## F3H6O3V (space group No. 160), under 6 GPa pressure
LDA+U results
remark: doubtful
mean electron mass: 7.18 electron masses

## MgAl2Te4 (space group Ama2)
LDA results
mean electron mass: 0.18 electron masses

## Br4Si (space group No. 15), under 8 GPa pressure
r²SCAN+D3(BJ) results
mean electron mass: 1.16 electron masses

## RbCrTe2O8 (space group P-3)
r²SCAN+SOC results
mean electron mass: 0.61 electron masses

## wurtzite SeZn, [11-20] axis strained uniaxially by -3%
HSE06 results
mean electron mass: 0.13 electron masses
expt.: unstrained SeZn (zincblende, F-43m): electron mass 0.14 m_e

## C17H10N5O8Se4 (space group No. 2), same cell size and shape as C17H10N5O8S4
rVV10 results
remark: doubtful
mean electron mass: 4.53 electron masses

## Sr3VN3 (space group Cmcm)
r2SCAN results
mean electron mass: 0.97 electron masses

## WMoAs2Br2 (space group P3m1), -2% biaxial strain in the (0001) plane
r²SCAN+rVV10 results
mean electron mass: 0.44 electron masses